Computed values

r2SCAN meta-GGA gives a slab model of the (0001) surface of Ni<sub>3</sub>Rh<sub>2</sub> (slab thickness ca. 10 Å, Miller indices {111} in the underlying cubic lattice, Co substitution at the outermost Ni positions) a net magnetization of 1.25 μB per atom.
HSE06 hybrid DFT predicts that the (10-10) surface of CoPt2Ni3 (P-3m1) (9.1 Å film) (remark: doubtful: the run may have ended in a false, metastable or unconverged electronic or spin state) has a net magnetization of 0.91 μB per atom.
PBEsol0 gives TaAlTiNaO<sub>6</sub> (No. 146) a net magnetization of 0.10 μB per atom.
r2SCAN meta-GGA predicts that NpIrSn (P-62m) has a net magnetization of 1.15 μB per atom.
r2SCAN meta-GGA predicts that the (110) surface of Ca2Cr3O8 (C2/m) (10.2 Å film) has a net magnetization of 0.46 μB per atom.
r2SCAN meta-GGA gives Ti3Au4Al (I4/mmm) a net magnetization of 0.28 μB per atom.
r2SCAN meta-GGA gives a slab model of the (100) surface of SnAgPd<sub>4</sub> (approximately 8 Å thick, indexed in the ordered unit cell, with Ni on the outermost Pd sites) a net magnetization of 0.25 μB per atom.
GGA-PBEsol gives Cu<sub>2</sub>PrSi<sub>2</sub> (No. 139) a net magnetization of 0.40 μB per atom.
GGA-PBEsol gives ilmenite-type MnNaCl<sub>3</sub> a net magnetization of 1.00 μB per atom.
GGA-PBEsol predicts that a slab model of the (10-10) surface of AlFe<sub>3</sub> (t<sub>film</sub> ≈ 9 Å, surface ∥ parent {10-10}_hex, Ru replacing the outermost Fe) has a net magnetization of 1.28 μB per atom.
r2SCAN meta-GGA predicts that L12 GaFe<sub>3</sub> has a net magnetization of 1.81 μB per atom.
LDA+U predicts that the (100) surface of MnAuO3 (P21/m) (17.8 Å film) (remark: not the ground state) has a net magnetization of 0.71 μB per atom.